orthorhombic Ni8Ge2P in Immm, orthorhombic | DFT (r2SCAN) | unscreened Drude ħω_p 3.91 eV | unscreened plasma energy (minimum over polarisation directions) 3.31 eV | position of the lowest plasmon resonance 18.68 eV | −Re(ε)/Im(ε) at a wavelength of 633 nm 0.39 | fraction of incident sunlight absorbed by an opaque specimen 39 % | luminous transmittance of a 10 nm thick film 30 %
monoclinic BiAlSe2 in C2/c, monoclinic | r2SCAN+rVV10 | unscreened Drude ħω_p 4.27 eV | unscreened plasma energy (minimum over polarisation directions) 0.71 eV | position of the lowest plasmon resonance 17.39 eV | fraction of incident sunlight absorbed by an opaque specimen 52 % | luminous transmittance of a 10 nm thick film 35 % | hyperbolic bandwidth 1.25 eV
PdAg3 in Pmmn | DFT (r2SCAN) | unscreened Drude ħω_p 6.98 eV | unscreened plasma energy (minimum over polarisation directions) 6.89 eV | −Re(ε)/Im(ε) at a wavelength of 633 nm 0.65 | fraction of incident sunlight absorbed by an opaque specimen 29 % | luminous transmittance of a 10 nm thick film 39 % | hyperbolic bandwidth 0.00 eV
tetragonal BaCd2F7 in I4/mmm, tetragonal | DFT (r2SCAN) | unscreened Drude ħω_p 1.06 eV | unscreened plasma energy (minimum over polarisation directions) 0.95 eV | position of the lowest plasmon resonance 1.39 eV | photon-energy span of the clear window above the plasmon 8.42 eV | fraction of incident sunlight absorbed by an opaque specimen 84 % | luminous transmittance of a 10 nm thick film 96 %
Sr3RhCu in P21/m | DFT (r2SCAN) | unscreened Drude ħω_p 2.77 eV | unscreened plasma energy (minimum over polarisation directions) 2.15 eV | position of the lowest plasmon resonance 6.38 eV | −Re(ε)/Im(ε) at a wavelength of 633 nm 0.05 | fraction of incident sunlight absorbed by an opaque specimen 48 % | luminous transmittance of a 10 nm thick film 34 %
tetragonal Ca2AgAu3Al4 in P-4m2, tetragonal | DFT (r2SCAN) | unscreened Drude ħω_p 5.18 eV | unscreened plasma energy (minimum over polarisation directions) 3.15 eV | position of the lowest plasmon resonance 8.60 eV | −Re(ε)/Im(ε) at a wavelength of 633 nm 1.0 | fraction of incident sunlight absorbed by an opaque specimen 28 % | luminous transmittance of a 10 nm thick film 34 %
MoNiIr2 in Pmmn | DFT (r2SCAN) | unscreened Drude ħω_p 3.92 eV | unscreened plasma energy (minimum over polarisation directions) 3.22 eV | fraction of incident sunlight absorbed by an opaque specimen 35 % | luminous transmittance of a 10 nm thick film 9 % | hyperbolic bandwidth 0.00 eV | average interband ε₂ between 800 and 2500 nm 52
Mg2Ni2H5 in P4/mmm | DFT (r2SCAN) | unscreened Drude ħω_p 4.79 eV | unscreened plasma energy (minimum over polarisation directions) 3.17 eV | position of the lowest plasmon resonance 17.31 eV | interband absorption edge 0.47 eV | −Re(ε)/Im(ε) at a wavelength of 633 nm 0.02 | fraction of incident sunlight absorbed by an opaque specimen 47 %
rhombohedral Mg4Rh2AgAu in R-3m, rhombohedral | DFT (r2SCAN) | unscreened Drude ħω_p 5.98 eV | unscreened plasma energy (minimum over polarisation directions) 5.84 eV | position of the lowest plasmon resonance 10.91 eV | −Re(ε)/Im(ε) at a wavelength of 633 nm 0.83 | fraction of incident sunlight absorbed by an opaque specimen 31 % | luminous transmittance of a 10 nm thick film 40 %
rhombohedral SrPdZnGa in R3m, rhombohedral | DFT (r2SCAN) | unscreened Drude ħω_p 4.74 eV | unscreened plasma energy (minimum over polarisation directions) 1.99 eV | position of the lowest plasmon resonance 3.22 eV | photon-energy span of the clear window above the plasmon 0.00 eV | −Re(ε)/Im(ε) at a wavelength of 633 nm 1.1 | fraction of incident sunlight absorbed by an opaque specimen 36 %
monoclinic La2AgAl3 in Cm, monoclinic | DFT (r2SCAN) | unscreened Drude ħω_p 2.06 eV | unscreened plasma energy (minimum over polarisation directions) 1.92 eV | position of the lowest plasmon resonance 12.33 eV | fraction of incident sunlight absorbed by an opaque specimen 42 % | luminous transmittance of a 10 nm thick film 20 % | hyperbolic bandwidth 0.00 eV
MgAg2Au in I-4m2 | DFT (r2SCAN) | unscreened Drude ħω_p 8.52 eV | unscreened plasma energy (minimum over polarisation directions) 8.42 eV | −Re(ε)/Im(ε) at a wavelength of 633 nm 5.2 | fraction of incident sunlight absorbed by an opaque specimen 15 % | luminous transmittance of a 10 nm thick film 52 % | hyperbolic bandwidth 0.00 eV
rhombohedral Y8P3NSe4 in R-3m, rhombohedral | DFT (r2SCAN) | unscreened Drude ħω_p 3.47 eV | unscreened plasma energy (minimum over polarisation directions) 2.72 eV | position of the lowest plasmon resonance 16.59 eV | fraction of incident sunlight absorbed by an opaque specimen 59 % | luminous transmittance of a 10 nm thick film 75 % | hyperbolic bandwidth 0.05 eV
tetragonal BaCu4Ga4 in I4/m, tetragonal | DFT (r2SCAN) | unscreened Drude ħω_p 2.87 eV | unscreened plasma energy (minimum over polarisation directions) 2.34 eV | position of the lowest plasmon resonance 11.70 eV | −Re(ε)/Im(ε) at a wavelength of 633 nm 0.10 | fraction of incident sunlight absorbed by an opaque specimen 37 % | luminous transmittance of a 10 nm thick film 16 %
Y6Pt5Cu in Immm | DFT (r2SCAN) | unscreened Drude ħω_p 5.27 eV | unscreened plasma energy (minimum over polarisation directions) 4.80 eV | position of the lowest plasmon resonance 10.93 eV | −Re(ε)/Im(ε) at a wavelength of 633 nm 0.40 | fraction of incident sunlight absorbed by an opaque specimen 39 % | luminous transmittance of a 10 nm thick film 46 %
MgSn2 in Fddd | DFT (r2SCAN) | unscreened Drude ħω_p 7.12 eV | unscreened plasma energy (minimum over polarisation directions) 6.16 eV | position of the lowest plasmon resonance 13.20 eV | −Re(ε)/Im(ε) at a wavelength of 633 nm 0.89 | fraction of incident sunlight absorbed by an opaque specimen 18 % | luminous transmittance of a 10 nm thick film 10 %